Crystal  System  Functional  Remark  Result
amorphous InGaZnO4 (quenching rate = 3 K/ps) with one O atom replaced by N  at an O site originally bonded to Ga at 1.85 Å, Zn at 1.96 Å, In at 2.16 Å, In at 2.38 Å  HSE06 (relaxed in HSE06)  a learned potential made the glass; not checked against measurements, and a related check on crystals missed; one site in one model  transition level ε(+1/0) measured down from the CBM 0.91 eV; transition level ε(0/−1) measured down from the CBM 1.72 eV; transition level ε(+1/−1) measured from the VBM 1.28 eV; transition level ε(+1/0) measured from the VBM 1.68 eV; transition level ε(0/−1) measured from the VBM 0.88 eV
α-cristobalite SiO2(101) with 4.9 single silanols per nm²  etch step (*O)3GeF + HCl(g) → (*O)2GeClF + *OH (HCl breaking the Ge-O back bond; Ge in place of the reacting Si atom), 1.63 nm² cell  rev-vdW-DF2//r2SCAN+rVV10  not checked against measurements  E_ads = E(surface + reactant) − E(surface) − E(reactant) -0.25 eV; ΔE (separated reactants → product) 0.04 eV; reaction energy ΔE at the best site identified (product minus isolated reactants) -0.36 eV